α-aluminum(III) oxide in R-3c, Fe-for-Al substitution (Fe_Al), charge -2, spin 3/2, about C3 symmetry, nucleus: O with 3 Al at 1.77 to 1.87 Å and 1 Fe at 2.02 Å, 2.02 Å from the atom with the most spin, mean of 3 alike by DFT-HSE06 → net p-electron spin within the atom's projector augmented-wave sphere 0.009 electrons
H⁻ formation from gas-phase IrH(CO)2⁻ by neutral loss of Ir(CO)2 by ωB97M-V//ωB97X-D3(BJ) (remark: not checked against measurements; includes a large, rough spin-orbit shift) → ΔE_diss(0 K) 3.49 eV
clean cobalt (0001) surface, reaction C2H3O2* → C2H3O* + O* at a full inhibitor layer of acetic acid (bound by AcOH → C2H3O2* + ½ H2; 6.8 per nm²), surface cell area 1.47 nm² by transition-state theory on rev-vdW-DF2//r²SCAN+rVV10 (remark: r2SCAN+rVV10 missed its lab check on layers' densities and losses; other bonds change too) → Arrhenius activation energy in the forward direction at 250 °C 1.00 eV, log10 of the forward rate coefficient in s⁻¹ at 250 °C 3.6, log10 of forward reaction events per site per second at 250 °C, disregarding the reverse reaction 3.6
SiMeCl3 adsorbed on α-cristobalite SiO2(101) with 2.4 OSiMe3 and 2.4 OH per nm², coverage 0.61 per nm², intact by HSE06-D3//r²SCAN+rVV10 (remark: not checked against measurements; one of several forms of this termination) → adsorption energy (negative if bound) -0.51 eV